Compound, System, Functional, Remark, Log10 of the uptake rate on Ru(0001) over that on hydroxylated Si3N4 (150 °C)
clean (0001) face of ruthenium versus the (0001) face of β-Si3N4 carrying 6.0 OH and 6.0 NH groups per square nanometer, "initial uptake of tricarbonyl(trimethylenemethane)ruthenium after the inhibitor butanal (100 Pa; a full layer wherever it stays), precursor partial pressure 10 Pa", transition-state theory on optB88-vdW//r2SCAN+rVV10 (no better than guessing on published processes), "r2SCAN+rVV10 missed its lab check on sticking probabilities; first steps on ideal surfaces, not a film's selectivity; the slab has a lower form; this approach missed its lab check on selectivity; uptake on Ru(0001) may be too high; uptake on hydroxylated Si3N4 may be too low", 3.4